formula; space group; system; method; remark; result
cubic Hf3ZrC4; Pm-3m; neutral V_Hf defect, 32-atom cell, chemical potentials of the pure elements; r2SCAN+SOC; doubtful: the cell's symmetry or starting geometry may have kept it from a lower structure; formation enthalpy 9.5 eV
CaLa2Ni4Ga2; C2/m; -; PBEsol+DMFT; -; "highest long-lived on-site d-electron moment in the paramagnetic (PM) phase 0.056 μB; largest unscreened (instantaneous) d-shell local moment 1.004 μB; quasi-particle mass in units of the bare band mass 1.187"